First-principles data

Q: What does hybrid DFT (HSE06) give for Hf₇O₁₆Sr₂ [R3̄, rhombohedral]?
A: The phonon thermal conductivity in the direction of highest conductivity at 300 K from HSE06 Boltzmann transport calculations is 6.29 W/(m·K).

Task: estimate the hybrid DFT (HSE06) result for BaLu₂O₄ [Pnma, orthorhombic].
Answer: phonon thermal conductivity in the direction of highest conductivity at 300 K from HSE06 Boltzmann transport calculations 10.12 W/(m·K)

Task: estimate the hybrid DFT (HSE06) result for Ba2GeP2 [P21/c].
Answer: phonon thermal conductivity in the direction of highest conductivity at 300 K from HSE06 Boltzmann transport calculations 1.93 W/(m·K)

Q: What does hybrid DFT (HSE06) give for In₂P₄SnZn [I4̄2m, tetragonal] (temperature: 300)?
A: The phonon thermal conductivity in the direction of highest conductivity at 300 K from HSE06 Boltzmann transport calculations is 39.72 W/(m·K), the κ_L,avg (300 K, isotopically pure, BTE, HSE06) is 41.96 W/(m·K), the fraction of the scattering of heat-carrying phonons arising from four-phonon (4ph) processes in an HSE06 Boltzmann transport calculation at 300 K is 17.4 %, the Λ_50 at 300 K (phonon BTE, HSE06) is 446.4 nm, the κ_L along a at 300 K (HSE06, BTE) is 39.44 W/(m·K) and the lattice thermal conductivity κ_b at 300 K from HSE06 BTE calculations is 39.44 W/(m·K).

Q: What does hybrid DFT (HSE06) give for S₃SeZn₄ [R3m, rhombohedral]?
A: The phonon thermal conductivity in the direction of highest conductivity at 300 K from HSE06 Boltzmann transport calculations is 18.85 W/(m·K).

Q: What does hybrid DFT (HSE06) give for MgN₂Zr [I4₁/amd, tetragonal]?
A: The phonon thermal conductivity in the direction of highest conductivity at 300 K from HSE06 Boltzmann transport calculations is 13.53 W/(m·K).

Task: estimate the hybrid DFT (HSE06) result for AgAlMg₂S₄ [I4̄2m, tetragonal].
Answer: phonon thermal conductivity in the direction of highest conductivity at 300 K from HSE06 Boltzmann transport calculations 4.16 W/(m·K)

Task: estimate the hybrid DFT (HSE06) result for MgO₈Zn₇ [P3m1, trigonal].
Answer: phonon thermal conductivity in the direction of highest conductivity at 300 K from HSE06 Boltzmann transport calculations 37.25 W/(m·K)

Q: What does hybrid DFT (HSE06) give for Cl₃Gd₂ [C2/m, monoclinic] (temperature: 300) (remark: without scattering by spins)?
A: The phonon thermal conductivity in the direction of highest conductivity at 300 K from HSE06 Boltzmann transport calculations is 4.85 W/(m·K), the κ_L,avg (300 K, isotopically pure, BTE, HSE06) is 2.79 W/(m·K), the κ_L along a at 300 K (HSE06, BTE) is 0.98 W/(m·K), the lattice thermal conductivity κ_b at 300 K from HSE06 BTE calculations is 4.85 W/(m·K) and the HSE06 lattice thermal conductivity κ_lat in the c direction at 300 K from the phonon Boltzmann equation is 1.57 W/(m·K).

Task: estimate the hybrid DFT (HSE06) result for rhombohedral AlBiO₃ [R3c, rhombohedral].
Answer: phonon thermal conductivity in the direction of highest conductivity at 300 K from HSE06 Boltzmann transport calculations 4.45 W/(m·K)

Q: What does hybrid DFT (HSE06) give for AlO₆Sc₃ [R3̄, rhombohedral] (temperature: 300)?
A: The phonon thermal conductivity in the direction of highest conductivity at 300 K from HSE06 Boltzmann transport calculations is 17.85 W/(m·K), the κ_L,avg (300 K, isotopically pure, BTE, HSE06) is 17.20 W/(m·K), the fraction of the scattering of heat-carrying phonons arising from four-phonon (4ph) processes in an HSE06 Boltzmann transport calculation at 300 K is 2.2 %, the Λ_50 at 300 K (phonon BTE, HSE06) is 57.9 nm, the κ_L along a at 300 K (HSE06, BTE) is 17.85 W/(m·K) and the lattice thermal conductivity κ_b at 300 K from HSE06 BTE calculations is 17.85 W/(m·K).

Q: What does hybrid DFT (HSE06) give for Ba₂CrNbO₆ [R3̄m, rhombohedral] (temperature: 300) (remark: without scattering by spins)?
A: The phonon thermal conductivity in the direction of highest conductivity at 300 K from HSE06 Boltzmann transport calculations is 3.46 W/(m·K), the κ_L,avg (300 K, isotopically pure, BTE, HSE06) is 3.28 W/(m·K), the κ_L along a at 300 K (HSE06, BTE) is 3.18 W/(m·K), the lattice thermal conductivity κ_b at 300 K from HSE06 BTE calculations is 3.18 W/(m·K) and the HSE06 lattice thermal conductivity κ_lat in the c direction at 300 K from the phonon Boltzmann equation is 3.46 W/(m·K).

Task: estimate the hybrid DFT (HSE06) result for CdHgSeTe [R3m, rhombohedral] (temperature: 300) (remark: k-mesh untested).
Answer: phonon thermal conductivity in the direction of highest conductivity at 300 K from HSE06 Boltzmann transport calculations 2.02 W/(m·K), κ_L,avg (300 K, isotopically pure, BTE, HSE06) 1.92 W/(m·K), κ_L along a at 300 K (HSE06, BTE) 2.02 W/(m·K), lattice thermal conductivity κ_b at 300 K from HSE06 BTE calculations 2.02 W/(m·K) and HSE06 lattice thermal conductivity κ_lat in the c direction at 300 K from the phonon Boltzmann equation 1.70 W/(m·K)

Task: estimate the hybrid DFT (HSE06) result for CTeY₂ [R3̄m, rhombohedral] (temperature: 300) (remark: without scattering by electrons; metallic, and in good metals electrons carry most of the heat; the lattice part leaves out scattering by electrons, so may be too high).
Answer: phonon thermal conductivity in the direction of highest conductivity at 300 K from HSE06 Boltzmann transport calculations 7.14 W/(m·K), κ_L,avg (300 K, isotopically pure, BTE, HSE06) 6.01 W/(m·K), κ_L along a at 300 K (HSE06, BTE) 5.30 W/(m·K), lattice thermal conductivity κ_b at 300 K from HSE06 BTE calculations 5.30 W/(m·K) and HSE06 lattice thermal conductivity κ_lat in the c direction at 300 K from the phonon Boltzmann equation 7.14 W/(m·K)

Q: What does hybrid DFT (HSE06) give for Na3LiTeO5 [P-1]?
A: The phonon thermal conductivity in the direction of highest conductivity at 300 K from HSE06 Boltzmann transport calculations is 3.37 W/(m·K).

Q: What does hybrid DFT (HSE06) give for AgCuZnSnTe4 [I-4] (temperature: 300)?
A: The phonon thermal conductivity in the direction of highest conductivity at 300 K from HSE06 Boltzmann transport calculations is 3.68 W/(m·K), the κ_L,avg (300 K, isotopically pure, BTE, HSE06) is 3.44 W/(m·K), the fraction of the scattering of heat-carrying phonons arising from four-phonon (4ph) processes in an HSE06 Boltzmann transport calculation at 300 K is 19.0 %, the Λ_50 at 300 K (phonon BTE, HSE06) is 113.0 nm, the κ_L along a at 300 K (HSE06, BTE) is 3.68 W/(m·K) and the lattice thermal conductivity κ_b at 300 K from HSE06 BTE calculations is 3.68 W/(m·K).

Task: estimate the hybrid DFT (HSE06) result for Hg₂MgSe₄Zn [I4̄, tetragonal] (temperature: 300).
Answer: phonon thermal conductivity in the direction of highest conductivity at 300 K from HSE06 Boltzmann transport calculations 1.36 W/(m·K), κ_L,avg (300 K, isotopically pure, BTE, HSE06) 1.33 W/(m·K), fraction of the scattering of heat-carrying phonons arising from four-phonon (4ph) processes in an HSE06 Boltzmann transport calculation at 300 K 30.0 %, Λ_50 at 300 K (phonon BTE, HSE06) 82.4 nm, κ_L along a at 300 K (HSE06, BTE) 1.29 W/(m·K) and lattice thermal conductivity κ_b at 300 K from HSE06 BTE calculations 1.29 W/(m·K)

Q: What does hybrid DFT (HSE06) give for BiO₆RuZr [P312, trigonal] (temperature: 300) (remark: without scattering by spins)?
A: The phonon thermal conductivity in the direction of highest conductivity at 300 K from HSE06 Boltzmann transport calculations is 1.47 W/(m·K), the κ_L,avg (300 K, isotopically pure, BTE, HSE06) is 1.42 W/(m·K), the κ_L along a at 300 K (HSE06, BTE) is 1.47 W/(m·K), the lattice thermal conductivity κ_b at 300 K from HSE06 BTE calculations is 1.47 W/(m·K) and the HSE06 lattice thermal conductivity κ_lat in the c direction at 300 K from the phonon Boltzmann equation is 1.31 W/(m·K).

Q: What does hybrid DFT (HSE06) give for CuPdS₃Sb [P2₁2₁2₁, orthorhombic] (temperature: 300)?
A: The phonon thermal conductivity in the direction of highest conductivity at 300 K from HSE06 Boltzmann transport calculations is 4.36 W/(m·K), the κ_L,avg (300 K, isotopically pure, BTE, HSE06) is 3.12 W/(m·K), the fraction of the scattering of heat-carrying phonons arising from four-phonon (4ph) processes in an HSE06 Boltzmann transport calculation at 300 K is 7.8 %, the Λ_50 at 300 K (phonon BTE, HSE06) is 72.1 nm, the κ_L along a at 300 K (HSE06, BTE) is 2.41 W/(m·K) and the lattice thermal conductivity κ_b at 300 K from HSE06 BTE calculations is 4.36 W/(m·K).

Q: What does hybrid DFT (HSE06) give for MnS₁₄Sn₂Tm₆ [P3, trigonal] (temperature: 300) (remark: without scattering by spins)?
A: The phonon thermal conductivity in the direction of highest conductivity at 300 K from HSE06 Boltzmann transport calculations is 1.09 W/(m·K), the κ_L,avg (300 K, isotopically pure, BTE, HSE06) is 0.87 W/(m·K), the κ_L along a at 300 K (HSE06, BTE) is 0.75 W/(m·K), the lattice thermal conductivity κ_b at 300 K from HSE06 BTE calculations is 0.75 W/(m·K) and the HSE06 lattice thermal conductivity κ_lat in the c direction at 300 K from the phonon Boltzmann equation is 1.09 W/(m·K).

Task: estimate the hybrid DFT (HSE06) result for OS₄Zn₅ [I4̄m2, tetragonal] (temperature: 300).
Answer: phonon thermal conductivity in the direction of highest conductivity at 300 K from HSE06 Boltzmann transport calculations 15.53 W/(m·K), κ_L,avg (300 K, isotopically pure, BTE, HSE06) 15.05 W/(m·K), fraction of the scattering of heat-carrying phonons arising from four-phonon (4ph) processes in an HSE06 Boltzmann transport calculation at 300 K 12.9 %, Λ_50 at 300 K (phonon BTE, HSE06) 194.9 nm, κ_L along a at 300 K (HSE06, BTE) 15.53 W/(m·K) and lattice thermal conductivity κ_b at 300 K from HSE06 BTE calculations 15.53 W/(m·K)

Task: estimate the hybrid DFT (HSE06) result for YS2 [P21/c] (temperature: 300).
Answer: phonon thermal conductivity in the direction of highest conductivity at 300 K from HSE06 Boltzmann transport calculations 3.04 W/(m·K), κ_L,avg (300 K, isotopically pure, BTE, HSE06) 2.87 W/(m·K), fraction of the scattering of heat-carrying phonons arising from four-phonon (4ph) processes in an HSE06 Boltzmann transport calculation at 300 K 6.5 %, Λ_50 at 300 K (phonon BTE, HSE06) 12.5 nm, κ_L along a at 300 K (HSE06, BTE) 2.71 W/(m·K) and lattice thermal conductivity κ_b at 300 K from HSE06 BTE calculations 3.04 W/(m·K)

Task: estimate the hybrid DFT (HSE06) result for MgCd2ZnTe4 [I-4].
Answer: phonon thermal conductivity in the direction of highest conductivity at 300 K from HSE06 Boltzmann transport calculations 5.51 W/(m·K) and increase in lattice thermal conductivity on isotopic purification at 300 K (HSE06) 1.8 %

Q: What does hybrid DFT (HSE06) give for LuMoO₄ [P1̄, triclinic] (temperature: 300, grain: 20)?
A: The phonon thermal conductivity in the direction of highest conductivity at 300 K from HSE06 Boltzmann transport calculations is 8.77 W/(m·K), the κ_L,avg (300 K, isotopically pure, BTE, HSE06) is 7.27 W/(m·K), the fraction of the scattering of heat-carrying phonons arising from four-phonon (4ph) processes in an HSE06 Boltzmann transport calculation at 300 K is 3.9 %, the Λ_50 at 300 K (phonon BTE, HSE06) is 40.7 nm, the κ_L along a at 300 K (HSE06, BTE) is 7.55 W/(m·K) and the lattice thermal conductivity κ_b at 300 K from HSE06 BTE calculations is 7.60 W/(m·K).